First-principles data

amorphous InGaZnO4 of low density (5.24 g/cm³), 11 O atoms (those within 4 Å of the defect) at an O vacancy (charge +2; the missing O was bonded to 1 In, 1 Ga and 1 Zn; nearest metals In at 2.2 Å, Zn at 2.7 Å, Ga at 2.8 Å, Zn at 3.0 Å and Zn at 3.2 Å) by DFT-r2SCAN (remark: not checked against measurements; a learned potential made the glass; without the cell's charged background, about 0.2 eV higher per unit of positive charge) => mean O 1s binding energy shift in the initial-state approximation, relative to the same atoms without the defect 0.22 eV
amorphous SiO2 with 4.1 OH groups/nm², C atom (in C12H33HfN4; bonded to 3 H and N; C-N 1.44 Å; one of 3 alike) of reacted Hf(NEtMe)4 (turned into C12H33HfN4 (with H from the slab, on O)), at a coverage of 0.69/nm² by r²SCAN on r²SCAN+rVV10 geometries (remark: one small patch, and a learned potential made the glass; the surface is metastable, as it has a lower form; other products may be lower) => initial-state Bader charge of C (no core hole) 0.40 e, Q_Bader of C (final state, incl. core-hole charge) -0.77 e, extra electrons in the adsorbate's Bader volumes with the core hole relative to the ground state (overestimate of charge transfer) 0.06, range of initial-state C 1s core-level shifts among like atoms (max − min) 0.14 eV